Within DFT-r2SCAN, RuPtAgAl3 (Amm2) (on the lattice of RuPtCuAl3) is found to have an average DOS within approximately ±0.2 eV of the Fermi level of 0.427 states/eV per atom, a free-carrier plasma energy averaged over all directions of 4.495 eV and a ρ × λ (directional average) of 12.67 10⁻¹⁶ Ω m².
TiP-type molybdenum monocarbide was studied in DFT-HSE06, where its average DOS within approximately ±0.2 eV of the Fermi level equals 0.271 states/eV per atom.